Simulation summary

Rb2Sr2NpO6 in C2/m, no. 12 by DFT-r2SCAN => absolute local spin moment on Np including SOC 0.95 μB, total ms (with SOC) 0.95 μB per formula unit
Hf2CoPt9 in P4/mmm, no. 123 by DFT-r2SCAN => absolute local spin moment on Co including SOC 2.42 μB
KNiIrF6 in Imma, no. 74 by r²SCAN+U => absolute local spin moment on Ni including SOC 1.73 μB
Rb2YPuSe4 in P2/m, no. 10 by r²SCAN+rVV10 => absolute local spin moment on Pu including SOC 4.64 μB, total ms (with SOC) 4.85 μB per formula unit